Computed values

W₃ZnK₄O₁₂ [#2] by r2SCAN -> CBM effective mass 17.00 mₑ
SnY₂CaO₆ [#148] by r2SCAN -> CBM effective mass 0.46 mₑ